When Mg on Si's site next to interstitial C in 4H-SiC [P63mc] (on the quasi-cubic site of Si, net spin 0 μB at charge +2 and 1 μB at charge +1, in a metastable form at charge +2) is calculated with HSE06 (remark: it has rearranged away from the named sites; the same atoms are lower as another defect), the configuration coordinate displacement ΔQ for the +2/+1 transition is 1.05 amu^½ Å and the maximum atomic displacement between charge states +2 and +1 is 0.12 Å.
We ran HSE06 on Hf on Si's site next to a vacancy of N in beta-Si3N4 [P63/m] (on the N site with 3 Si neighbours at a mean 1.73 Å, net spin 0 μB at charge +1 and 1 μB at charge 0) and found that its configuration coordinate displacement ΔQ for the +1/0 transition is 2.18 amu^½ Å and its maximum atomic displacement between charge states +1 and 0 is 0.14 Å.